DFT results

FeNaN (P63mc, hexagonal) by PBE -> min. optical phonon freq. at Γ (imag. as negative) 52.60 1/cm